DFT results

MACE-MPA-0 (machine-learned potential) run on PdCoHf₂Ge₂ [P3m1] finished: V/N = 16.6 A^3/atom
r2SCAN run on Ti₂MoHfSi₄ [Pm] finished: V/N = 15.1 A^3/atom
BEEF-vdW run on InAsSb₂Se₂Te₄ [Pm] finished: V/N = 31.2 A^3/atom
r2SCAN run on Sn₄Au₃ [C2/m] finished: V/N = 24.0 A^3/atom
PET-OMAD-S (machine-learned potential) run on WRuO₄ [I4₁md] finished: V/N = 10.8 A^3/atom
HSE06 run on Zn₃PbTeSSe₂ [Cm] finished: V/N = 26.2 A^3/atom
PBEsol run on L21 SnPd₂Hf finished: V/N = 17.3 A^3/atom
LDA run on YB₆ (yttrium hexaboride) [Pm3̄m] finished: V/N = 9.5 A^3/atom